When Al2Cu4NbTi in Pmm2 is calculated with PBEsol, the bulk modulus B is 148 GPa. We ran PET-OMAD-S (machine-learned potential) on double perovskite Ba2ScTaO6 in Fm-3m and found that its bulk modulus B is 154 GPa. When Au3Ti2Mg in P4/mmm is calculated with EAM (force field) (remark: doubtful: it relaxed to a cell whose proportions differ from the given one's by over 8%), the bulk modulus B is 99 GPa. We ran PET-OMat-S (machine-learned potential) on AlGa3N3P in R3m and found that its bulk modulus B is 132 GPa. When GaIrNbLi in F-43m is calculated with PBEsol, the bulk modulus B is 186 GPa. When Al2Ti6P in P-62m is calculated with PBEsol, the bulk modulus B is 133 GPa. We ran PBEsol on HfNbTi2N4 in Cmmm and found that its bulk modulus B is 301 GPa. We ran SevenNet-l3i5+D3(BJ) (machine-learned potential) on BiLuSr2O6 in Fm-3m (remark: doubtful: the cell is unstable against strain in DFT) and found that its bulk modulus B is 132 GPa. We ran PET-OMat-S (machine-learned potential) on TlCuGeS4 in I-4 and found that its bulk modulus B is 33 GPa. We ran MACE-MPA-0 (machine-learned potential) on MgYPt2Al2 in P-3m1 and found that its bulk modulus B is 90 GPa. When V4NbMo in F-43m is calculated with PBEsol, the bulk modulus B is 215 GPa. We ran EAM (force field) on W4Cu in I4/mmm (remark: doubtful: it relaxed to a cell whose proportions differ from the given one's by over 8%) and found that its bulk modulus B is 262 GPa.